Computed values

| Compound | Method | Remark | ΔE_rxn (species adsorbed separately) [eV] |
|---|---|---|---|
| Hf(NH2)F4* dissociation into HfF4* and NH2* on the Hf/N-terminated HfN(100) surface | rev-vdW-DF2 | this method puts whole depositions too far uphill | 1.06 |